| compound | symmetry | functional | result |
|---|---|---|---|
| La<sub>2</sub>MgIn<sub>9</sub> | No. 123 | DFT (r2SCAN) | C<sub>abs</sub>/V of a small sphere in water (400–700 nm) 11 μm²/μm³; C<sub>abs</sub>/V of a small sphere in water (700–1350 nm) 2.2 μm²/μm³ |
| YAg<sub>2</sub>Au<sub>8</sub> | No. 12 | DFT (r2SCAN) | absorptive part of the interband relative permittivity at 0.5 eV 86; absorptive part of the interband relative permittivity at 0.75 eV 74; absorptive part of the interband relative permittivity at 1 eV 53; absorptive part of the interband relative permittivity at 1.25 eV 38; absorptive part of the interband relative permittivity at 1.5 eV 28; absorptive part of the interband relative permittivity at 2 eV 13 |